DFT results

compound & case & theory & remark & ⁶⁷Zn quadrupolar coupling constant C_Q [MHz] \\
\hline
InGaZnO4 quenched into the amorphous state at 270 K ps⁻¹ & Zn atom (bonded to 4 O; 2.84 Å from the defect) at interstitial H (charge -1; as a hydroxyl; nearest metals In at 2.5 Å, In at 2.5 Å, In at 2.8 Å, Zn at 2.8 Å and In at 3.0 Å) & HSE06 on r2SCAN geometries & such values missed their lab check; a learned potential made the glass; metals trap two of the electrons, and in HSE06 such forms are almost never as stable as charge +1 & 26.2 \\